crystal & symmetry & functional & remark & K/G & longitudinal elastic wave velocity (v$_{l}$) [km s⁻¹] & transverse sound velocity [km s⁻¹] & mean acoustic wave velocity [km s⁻¹] & Debye temperature [K] & minimal lattice thermal conductivity (k$_{min}$) [W/mK] \\
\hline
Pt$_{4}$Cu$_{3}$Sn & I4/mmm, no. 139 & r2SCAN meta-GGA & metallic, and in good metals electrons carry most of the heat & 3.19 & 4.32 & 2.03 & 2.29 & 280 & 0.79 \\